Computed values

[r2SCAN meta-GGA] AcF8HgRb2 (#2): VB effective density of states at 300 K = 1.1e+21 per cm³, splitting between the top valence band and the next same-spin band = 0.24 eV, magnitude of the VBM offset between spin channels = 0.21 eV
[r2SCAN meta-GGA] YbAgGa2 (Pnma) (remark: metallic, and in good metals electrons carry most of the heat): bulk modulus divided by modulus of rigidity = 1.74, compressional wave velocity = 3.83 km/s, transverse speed of sound = 2.19 km/s, average elastic wave velocity v_m = 2.43 km/s, Debye temp. = 270 K, minimal lattice thermal conductivity (k_min) = 0.64 W/(m K)